Simulation summary

When an In atom (bonded to 6 O; 3.39 Å from the defect) at an O vacancy holding one H (charge +1; as H on metal; the missing O was bonded to 2 Ga and 1 Zn; nearest metals Ga at 1.8 Å, Zn at 2.0 Å, Ga at 2.8 Å, In at 2.9 Å and In at 3.4 Å) in InGaZnO4 (amorphous) is calculated with LAK on r2SCAN geometries (remark: such values missed their lab check, which had only other elements; a learned potential made the glass; includes a lasting rearrangement of the glass), the quadrupole coupling C_Q of ¹¹⁵In is -329 MHz.
We ran ωB97M(2)//PBE0-D3(BJ) on the gas-phase reaction Pt(MeCp)Me3 + NH3 → PtMe3(NH2) + MeCpH (remark: not checked against measurements) and found that its reaction enthalpy at 298 K is 187.6 kJ/mol.
We ran HSE06 on r2SCAN geometries on the intrinsic stacking fault (ISF) on (111) in CdTe in F-43m, No. 216 (under 2% compressive biaxial strain in the plane, repeated every 42 Å) (remark: not checked against measurements) and found that its theoretical band gap without the fault is 1.505 eV.
When the reaction O-AlMe(OiPr)* + H → O-AlMe(OCMe2)* + H2 (hydrogen abstraction by a radical; following O-H* + AlMe2(OiPr) → O-AlMe(OiPr)* + CH4; the grafted Al is bonded to one O and one OH of the surface) on hydroxylated α-cristobalite SiO2(101) with 4.9 single silanols per nm² (1.63 nm² cell) is calculated with transition-state theory on ωB97M-V//r2SCAN+rVV10 (remark: not checked against measurements), the log10 of the rate of crossing the barrier in s⁻¹ (from the gas at 1 Torr, per free site, 100 °C) is 3.4, the log10 of the rate of crossing the barrier in s⁻¹ (from the gas at 1 Torr, per free site, 200 °C) is 3.8, the log10 of the rate of crossing the barrier in s⁻¹ (from the gas at 1 Torr, per free site, 300 °C) is 4.1 and the log10 of the rate of crossing the barrier in s⁻¹ (from the gas at 1 Torr, per free site, 400 °C) is 4.3.
When Cl on As's site in free-standing monolayer arsenene (buckled honeycomb) is calculated with DFT-HSE06 (remark: depends on the cell's size; the same atoms are lower as another defect; such values missed their lab check), the transition level above valence band (+1/0) is -0.14 eV, the transition level below conduction band (+1/0) is 2.41 eV and the transition level relative to the vacuum level (+1/0) is -5.99 eV.
We ran PBEsol + Landauer transport on F solute at the fcc Cu Σ3 (111)[1-10] STGB (coherent twin) (substituting for Cu, 6.02 solute atoms per nm²) (remark: the same calculation in r2SCAN missed its lab check on pure metals' clean boundaries; the solute hardly binds there; the solute's site lies off the boundary plane; may not be converged) and found that its specific resistance added to the clean boundary's is 1.14 fΩ m², its specific resistance is 1.17 fΩ m², its mean electron reflection probability is 56.5 % and its Landauer conductance per area is 0.4846 ×10¹⁵ S/m².
When O migration by the interstitial mechanism in Pd in Fm-3m is calculated with r2SCAN+rVV10 + harmonic transition-state theory on rescaled r2SCAN geometries and vibrations (remark: the same calculation in r2SCAN missed its lab check on diffusivities; run without spin, though r2SCAN would give the crystal moments), the log10 of the diffusivity in m²/s (100 °C) is -16.7, the log10 of the diffusivity in m²/s (400 °C) is -12.1, the log10 of the diffusivity in m²/s (800 °C) is -9.9, the activation energy of diffusion (Arrhenius slope at 400 °C) is 0.77 eV and the log10 of the diffusion prefactor D0 in m²/s (400 °C) is -6.3.
When an isolated neutral Ne–Cs atom pair (lowest electronic state found, relative to the separate atoms) is calculated with scalar-relativistic MP2 (remark: not checked against measurements), the interaction energy (2 Å apart) is 2.867 eV, the interaction energy (2.2 Å apart) is 1.403 eV, the interaction energy (2.4 Å apart) is 0.687 eV, the interaction energy (2.6 Å apart) is 0.346 eV, the interaction energy (2.8 Å apart) is 0.186 eV and the interaction energy (3 Å apart) is 0.110 eV.
When a recoil event initiated on the oxygen sublattice of MgO in Fm-3m, No. 225 (bonded to 6 Mg, 184-atom cell at 0 K, kicked along [-0.38 0.53 1], 33° from pointing at a bonded neighbour, on a line that passes 1.1 Å from the Mg atom 1.8 Å ahead, one trajectory after a recoil of 35.7 eV) is calculated with DFT-r2SCAN (remark: not checked against measurements), the energy stored in the relaxed damage is 10.05 eV.
We ran RPBE on Ge in Fd-3m, No. 227 (in tension along [221], other stresses relaxed) and found that its true tensile stress (at 15% tensile strain) is 10.4 GPa, its true tensile stress (at 17.5% tensile strain) is 10.9 GPa, its true tensile stress (at 20% tensile strain) is 11.0 GPa, its true tensile stress (at 21.2% tensile strain) is 10.9 GPa and its true tensile stress (at 22.5% tensile strain) is 10.2 GPa.
When adsorbed SiH3 on a fluorinated α-Al2O3 (0001) surface carrying 15.3 bridging F atoms per nm² (coverage 0.73 per nm², intact) is calculated with r2SCAN+rVV10 (remark: not checked against measurements), the adsorption energy (negative if bound) is -0.15 eV.
We ran RPBE-D3//r2SCAN+rVV10 on W(NtBu)2(NMe2)2 adsorbed on Si(111), with one H on each top Si atom (coverage 0.65 per nm², intact) (remark: not checked against measurements) and found that its adsorption energy (negative if bound) is -0.59 eV.
We ran PBEsol on r2SCAN+rVV10 geometries on anatase-type TiO2 doped with 1 Ti-site Al and 1 O-site Cl per 8 formula units (lowest arrangement found, stress-free, space group P1, the ideal anatase cell's axes a ≤ b) (remark: this method missed its lab check) and found that its optical permittivity along a is 6.34, its optical permittivity along b is 5.94 and its optical permittivity along c is 5.89.
We ran transition-state theory on optB88-vdW//r2SCAN+rVV10 on the reaction MoO2Cl2 → MoO2Cl* + Cl* at a full inhibitor layer of aniline (bound by aniline → aniline*; 1.8 per nm²), less one molecule per cell, on bare Pt(111) (1.67 nm² cell, gas at 10 Pa) (remark: not checked against measurements; with estimated vibrations) and found that its Arrhenius activation energy of the reaction from the adsorbed state (400 °C) is 0.28 eV, its log10 of the rate constant of the reaction from the adsorbed state in s⁻¹ (400 °C) is 11.1, its log10 of the reverse rate constant in s⁻¹ (400 °C) is 8.9 and its log10 of the forward rate per site in s⁻¹, ignoring the reverse reaction (400 °C) is 4.2.
We ran r2SCAN-D4//ωB97X-D3(BJ) on the gas-phase dissociative ionization e⁻ + RhCp(C4H6) → Rh(C4H6) + Cp⁺ + 2 e⁻ (ligand: butadiene) (remark: not checked against measurements) and found that its thermochemical threshold energy at 0 K is 12.60 eV.
When a C atom (bonded to 3 H and O) of intact adsorbed MeOH on pristine C54 TiSi2(001) (coverage 0.64 per nm²) is calculated with r2SCAN+rVV10 (remark: the thin slab distorts; the surface is metastable, as it has a lower form), the bond length C-H is 1.09 Å, the bond length C-O is 1.44 Å and the height above the adsorbate-free surface's top heavy atom is 3.2 Å.